First-principles data

BeS<sub>3</sub> in P-42<sub>1</sub>m by PBEsol → ΔE<sub>f</sub> -0.1 eV atom⁻¹